DFT results

| formula | space group | system | theory | result |
|---|---|---|---|---|
| monoclinic InTeBr | P2$_1$/c, monoclinic | - | GGA-PBE | magnetic moment per atom 0.00 μ_B/atom |
| tetragonal CrRuO4 | P-421m, No. 113 | - | r2SCAN+U | maximum local moment m$_{max}$ 2.26 μ_B; μ_0M_s 0.00 T; abs(P(E$_F$)) 0.0 % |
| HfPd | Pnma | - | r²SCAN | crystallographic density D$_x$ 12.79 g/cc; energy relative to competing phases 18 meV atom⁻¹; E$_{coh}$ per atom 5.90 eV atom⁻¹; DOS at E$_F$ 0.68 per eV per atom |
| orthorhombic lithium monouranate (Li$_2$UO$_4$) | Pbam, orthorhombic | ion: Li, by: vacancy | the learned potential PET-OMat (on structures that it relaxed and DFT didn't) | Li vacancy migration barrier from a machine-learned potential 0.17 eV; Li vacancy migration barrier for 3D diffusion (machine-learning potential) 0.65 eV |
| tetragonal Al$_2$Th$_3$C$_2$ | I4/mmm, tetragonal | - | r²SCAN | enthalpy of formation -0.45 eV atom⁻¹ |
| orthorhombic Fe$_2$Co$_2$Sr$_4$O$_{11}$ | Fmmm, orthorhombic | - | r2SCAN+U | atomic volume 12.2 Å^3/atom |
| Rb4EuSi2Te6 | C2 | - | GGA-PBE | enthalpy of formation -0.87 eV atom⁻¹ |
| hexagonal BaPtO3 | P63/mmc | - | GGA-PBE | atomic volume 15.8 Å^3/atom |